SrYPd2Ga2 (P-3m1, No. 164)
functional: DFT-r2SCAN
average Bader volume per Sr atom: 20.3 Å3
average Bader volume per Y atom: 15.0 Å3
average Bader volume per Pd atom: 27.2 Å3
average Bader volume per Ga atom: 21.7 Å3

GaMo3S6 (Imm2, No. 44)
functional: DFT-r2SCAN
average Bader volume per Ga atom: 12.6 Å3
average Bader volume per Mo atom: 13.0 Å3
average Bader volume per S atom: 21.5 Å3

Y2Au4GaAl3 (P-4m2)
functional: DFT-r2SCAN
average Bader volume per Y atom: 16.5 Å3
average Bader volume per Au atom: 30.3 Å3
average Bader volume per Ga atom: 15.8 Å3
average Bader volume per Al atom: 8.3 Å3

ZrTi6Pb4 (R-3m, No. 166)
functional: DFT-r2SCAN
average Bader volume per Zr atom: 18.3 Å3
average Bader volume per Ti atom: 14.0 Å3
average Bader volume per Pb atom: 30.4 Å3

Y4AgAl3 (P4/mmm, No. 123)
functional: DFT-r2SCAN
average Bader volume per Y atom: 17.6 Å3
average Bader volume per Ag atom: 29.5 Å3
average Bader volume per Al atom: 29.5 Å3

BaAu2Te2 (I4_1/amd, No. 141)
functional: r²SCAN+rVV10
average Bader volume per Ba atom: 28.8 Å3
average Bader volume per Au atom: 32.9 Å3
average Bader volume per Te atom: 38.9 Å3

Fr2Au2Tl (C2/c, No. 15)
functional: DFT-r2SCAN
average Bader volume per Fr atom: 42.2 Å3
average Bader volume per Au atom: 34.9 Å3
average Bader volume per Tl atom: 35.7 Å3

Ti6AuAl5 (P2/m, No. 10)
functional: DFT-r2SCAN
average Bader volume per Ti atom: 12.5 Å3
average Bader volume per Au atom: 27.7 Å3
average Bader volume per Al atom: 18.4 Å3

Zr6AlSe2 (Pnnm)
functional: DFT-r2SCAN
average Bader volume per Zr atom: 19.2 Å3
average Bader volume per Al atom: 23.8 Å3
average Bader volume per Se atom: 24.4 Å3

Hg2Sb3Br (C2/c, No. 15)
functional: r²SCAN+rVV10
average Bader volume per Hg atom: 28.7 Å3
average Bader volume per Sb atom: 31.4 Å3
average Bader volume per Br atom: 36.3 Å3

Pd6Cu2Si (P4_2/mnm, No. 136)
functional: DFT-r2SCAN
average Bader volume per Pd atom: 15.6 Å3
average Bader volume per Cu atom: 10.7 Å3
average Bader volume per Si atom: 9.6 Å3

V5Mo4Ni (P4/mmm, No. 123)
functional: DFT-r2SCAN
average Bader volume per V atom: 10.7 Å3
average Bader volume per Mo atom: 17.7 Å3
average Bader volume per Ni atom: 14.9 Å3

Rb2Be2Si6O15 (Cmc2_1, No. 36)
functional: DFT-r2SCAN
average Bader volume per Rb atom: 25.0 Å3
average Bader volume per Be atom: 1.4 Å3
average Bader volume per Si atom: 2.8 Å3
average Bader volume per O atom: 17.3 Å3

Ba8As4Br3Cl (R-3m, No. 166)
functional: r²SCAN+rVV10
average Bader volume per Ba atom: 30.3 Å3
average Bader volume per As atom: 47.1 Å3
average Bader volume per Br atom: 43.6 Å3
average Bader volume per Cl atom: 39.2 Å3

K2CeBr4Cl2 (C2/m, No. 12)
functional: r²SCAN+rVV10
average Bader volume per K atom: 23.4 Å3
average Bader volume per Ce atom: 18.0 Å3
average Bader volume per Br atom: 40.0 Å3
average Bader volume per Cl atom: 34.3 Å3

Cs2Sr2PuO6 (C2/m, No. 12)
functional: r²SCAN+U
average Bader volume per Cs atom: 34.4 Å3
average Bader volume per Sr atom: 17.7 Å3
average Bader volume per Pu atom: 14.2 Å3
average Bader volume per O atom: 17.5 Å3

BaVF5 (P2_12_12_1, No. 19)
functional: r²SCAN+U
average Bader volume per Ba atom: 23.3 Å3
average Bader volume per V atom: 7.7 Å3
average Bader volume per F atom: 13.9 Å3

Au2AgGa (P2_1/c, No. 14)
functional: DFT-r2SCAN
average Bader volume per Au atom: 20.0 Å3
average Bader volume per Ag atom: 15.9 Å3
average Bader volume per Ga atom: 13.4 Å3

CaAgSi2 (Cmcm, No. 63)
functional: DFT-r2SCAN
average Bader volume per Ca atom: 13.9 Å3
average Bader volume per Ag atom: 20.1 Å3
average Bader volume per Si atom: 22.2 Å3

Gd3NpO4Br4 (Amm2, No. 38)
functional: r²SCAN+rVV10
average Bader volume per Gd atom: 15.6 Å3
average Bader volume per Np atom: 19.4 Å3
average Bader volume per O atom: 12.0 Å3
average Bader volume per Br atom: 32.2 Å3

BaNiSi2 (R-3m)
functional: DFT-r2SCAN
average Bader volume per Ba atom: 27.3 Å3
average Bader volume per Ni atom: 16.2 Å3
average Bader volume per Si atom: 19.4 Å3

EuCrTeO6 (P-31c, No. 163)
functional: DFT-r2SCAN
average Bader volume per Eu atom: 16.3 Å3
average Bader volume per Cr atom: 7.4 Å3
average Bader volume per Te atom: 8.5 Å3
average Bader volume per O atom: 13.8 Å3

Ca2ZrTiO6 (P21/c)
functional: DFT-r2SCAN
average Bader volume per Ca atom: 11.6 Å3
average Bader volume per Zr atom: 9.8 Å3
average Bader volume per Ti atom: 6.8 Å3
average Bader volume per O atom: 13.4 Å3

V4Mo2In3C3 (C2/c, No. 15)
functional: DFT-r2SCAN
average Bader volume per V atom: 10.0 Å3
average Bader volume per Mo atom: 14.7 Å3
average Bader volume per In atom: 21.2 Å3
average Bader volume per C atom: 10.6 Å3